Computed values

| crystal | case | functional | remark | isotropic C1̄3 hyperfine coupling of the atom with the most spin at charge state -1 [MHz] |
|---|---|---|---|---|
| C_Si substitutional defect near the nitrided SiO₂/4H-SiC(112̄0) interface | 2.3 Å from interface 1 inside the 4H-SiC, coordinated by 3 C and 1 N | HSE06 | one site in one model; this method missed its lab check | 122.9 |